[transition-state theory on r2SCAN+rVV10] bare amorphous HfO2, tetrakis(dimethylamido)hafnium adsorbed on a full inhibitor layer of aniline (bound by aniline → C6H6N* + H*; 1.7 per nm²), 1.19 nm² cell, gas at 10 Pa (remark: not checked against measurements; one patch of a glass that a learned potential made; with estimated vibrations): log10 of the equilibrium fractional coverage by the intact molecule, ignoring reactions (250 °C) = -2.5